{"compound": "trigonal Ba3U2NpO9", "space_group": "P-3m1", "method": "r2SCAN+U", "Np 6d PDOS per atom integrated over occupied states": 1.5, "VBM-referenced center of mass of the occupied Np 6d partial DOS [eV]": -5.74, "Np 5f PDOS per atom integrated over occupied states": 3.8, "VBM-referenced center of mass of the occupied Np 5f partial DOS [eV]": -2.43, "O 2p PDOS per atom integrated over occupied states": 4.8, "VBM-referenced center of mass of the occupied O 2p partial DOS [eV]": -4.90}
{"compound": "trigonal La3BiS2", "space_group": "P-3m1", "method": "r2SCAN+rVV10", "La 5d PDOS per atom integrated over occupied states": 2.0, "La 4f PDOS per atom integrated over occupied states": 0.2, "barycentre of the filled part of the La 4f band referenced to the Fermi energy [eV]": -2.16, "Bi 6s PDOS per atom integrated over occupied states": 1.5, "barycentre of the filled part of the Bi 6s band referenced to the Fermi energy [eV]": -10.66, "Bi 6p PDOS per atom integrated over occupied states": 3.6}
{"compound": "hexagonal Zr5AuSb3", "space_group": "P63/mcm", "method": "r²SCAN", "Sb 5p PDOS per atom integrated over occupied states": 3.6, "barycentre of the filled part of the Sb 5p band referenced to the Fermi energy [eV]": -3.66}
{"compound": "orthorhombic Eu2SiN3", "space_group": "Cmce", "method": "r²SCAN", "N 2p PDOS per atom integrated over occupied states": 4.2, "barycentre of the filled part of the N 2p band referenced to the Fermi energy [eV]": -3.16}
{"compound": "cubic PbSe2 (lead diselenide)", "space_group": "Pa-3", "method": "r2SCAN+rVV10", "Pb 6s PDOS per atom integrated over occupied states": 1.9, "VBM-referenced center of mass of the occupied Pb 6s partial DOS [eV]": -8.14, "Pb 6p PDOS per atom integrated over occupied states": 1.7, "Se 4p PDOS per atom integrated over occupied states": 4.3, "VBM-referenced center of mass of the occupied Se 4p partial DOS [eV]": -3.61}
{"compound": "Hf2ZrCo2Pd2As4", "space_group": "Pm", "method": "r²SCAN", "Pd 4d PDOS per atom integrated over occupied states": 9.2, "barycentre of the filled part of the Pd 4d band referenced to the Fermi energy [eV]": -3.60, "As 4s PDOS per atom integrated over occupied states": 1.5, "barycentre of the filled part of the As 4s band referenced to the Fermi energy [eV]": -12.20, "As 4p PDOS per atom integrated over occupied states": 3.7, "barycentre of the filled part of the As 4p band referenced to the Fermi energy [eV]": -4.33}
{"compound": "monoclinic MnAsSe", "space_group": "P21/c", "method": "r²SCAN", "Mn 3d PDOS per atom integrated over occupied states": 5.4, "barycentre of the filled part of the Mn 3d band referenced to the Fermi energy [eV]": -3.73, "As 4s PDOS per atom integrated over occupied states": 1.8, "barycentre of the filled part of the As 4s band referenced to the Fermi energy [eV]": -10.98, "As 4p PDOS per atom integrated over occupied states": 3.6, "barycentre of the filled part of the As 4p band referenced to the Fermi energy [eV]": -3.38}
{"compound": "SrRhIr2Ga4", "space_group": "R-3m", "method": "r²SCAN", "Ga 4p PDOS per atom integrated over occupied states": 2.2, "barycentre of the filled part of the Ga 4p band referenced to the Fermi energy [eV]": -3.81}
{"compound": "rhombohedral Rb6AgF12", "space_group": "R-3", "method": "r²SCAN", "Rb 4p PDOS per atom integrated over occupied states": 6.0, "VBM-referenced center of mass of the occupied Rb 4p partial DOS [eV]": -8.25, "Ag 4d PDOS per atom integrated over occupied states": 8.9, "VBM-referenced center of mass of the occupied Ag 4d partial DOS [eV]": -3.34, "F 2p PDOS per atom integrated over occupied states": 5.6, "VBM-referenced center of mass of the occupied F 2p partial DOS [eV]": -2.35}
{"compound": "triclinic Ba3As2O6", "space_group": "P-1", "method": "r²SCAN", "O 2p PDOS per atom integrated over occupied states": 5.2, "VBM-referenced center of mass of the occupied O 2p partial DOS [eV]": -2.61}
{"compound": "tetragonal LiFePuO6", "space_group": "P42nm", "method": "r2SCAN+U", "O 2p PDOS per atom integrated over occupied states": 4.6, "VBM-referenced center of mass of the occupied O 2p partial DOS [eV]": -2.57}
{"compound": "trigonal Sc3ZrC2Sb2", "space_group": "P3m1", "method": "r²SCAN", "Sc 3d PDOS per atom integrated over occupied states": 1.8, "Zr 4d PDOS per atom integrated over occupied states": 2.9, "C 2p PDOS per atom integrated over occupied states": 3.5, "barycentre of the filled part of the C 2p band referenced to the Fermi energy [eV]": -2.62, "Sb 5s PDOS per atom integrated over occupied states": 1.7, "barycentre of the filled part of the Sb 5s band referenced to the Fermi energy [eV]": -9.85}
{"compound": "Co2(OH)3Cl", "space_group": "C2/m", "method": "r2SCAN+U", "Co 3d PDOS per atom integrated over occupied states": 7.2, "VBM-referenced center of mass of the occupied Co 3d partial DOS [eV]": -2.84, "O 2p PDOS per atom integrated over occupied states": 5.2, "VBM-referenced center of mass of the occupied O 2p partial DOS [eV]": -4.32, "H 1s PDOS per atom integrated over occupied states": 0.3, "VBM-referenced center of mass of the occupied H 1s partial DOS [eV]": -6.91}
{"compound": "monoclinic TaCrP4", "space_group": "Cm", "method": "r²SCAN", "Ta 5d PDOS per atom integrated over occupied states": 4.2, "barycentre of the filled part of the Ta 5d band referenced to the Fermi energy [eV]": -3.46, "Cr 3d PDOS per atom integrated over occupied states": 5.2, "barycentre of the filled part of the Cr 3d band referenced to the Fermi energy [eV]": -2.46, "P 3p PDOS per atom integrated over occupied states": 3.4, "barycentre of the filled part of the P 3p band referenced to the Fermi energy [eV]": -4.08}
{"compound": "Na3Ni2PtO6", "space_group": "C2/m", "method": "r2SCAN+U", "Ni 3d PDOS per atom integrated over occupied states": 8.2, "barycentre of the filled part of the Ni 3d band referenced to the Fermi energy [eV]": -2.91, "Pt 5d PDOS per atom integrated over occupied states": 7.5, "barycentre of the filled part of the Pt 5d band referenced to the Fermi energy [eV]": -4.12, "O 2p PDOS per atom integrated over occupied states": 5.1, "barycentre of the filled part of the O 2p band referenced to the Fermi energy [eV]": -3.23}
{"compound": "Li2AgCuS2", "space_group": "Ibam", "method": "r²SCAN", "Ag 4d PDOS per atom integrated over occupied states": 9.9, "VBM-referenced center of mass of the occupied Ag 4d partial DOS [eV]": -3.51, "Cu 3d PDOS per atom integrated over occupied states": 9.7, "VBM-referenced center of mass of the occupied Cu 3d partial DOS [eV]": -1.64, "S 3p PDOS per atom integrated over occupied states": 5.2, "VBM-referenced center of mass of the occupied S 3p partial DOS [eV]": -3.09}